First-principles data

TaTiVO₆ (space group P4₂nm, #102) by PET-OMat-S (machine-learned potential) → elastic tensor component C44 49.26 GPa, ν_VRH 0.337, v_L (polycrystal) 7.109 km s⁻¹, v_t (polycrystal) 3.524 km s⁻¹, elastic Debye temperature θ_D 525.6 K
Nb₂HfSi₂C₅ (space group P3m1, #156) by PET-OMat-S (machine-learned potential) → elastic tensor component C44 31.53 GPa, ν_VRH 0.355, v_L (polycrystal) 6.444 km s⁻¹, v_t (polycrystal) 3.053 km s⁻¹, elastic Debye temperature θ_D 432.5 K